DFT results

DD-PBE0 on HSE06 geometries predicts that Mg-site Li (LiMg) in rocksalt magnesia (charge +1, spin 1, about Cs symmetry, nucleus: Mg with 6 O at 2.01 to 2.23 Å, 2.23 Å from the atom with the most spin, mean of 2 alike) (remark: HSE06, which gave the structure, may spread the hole too far) has an e²qQ/h for ²⁵Mg of 6.16 MHz and a Voronoi atomic spin population ρ of 0.005 electrons.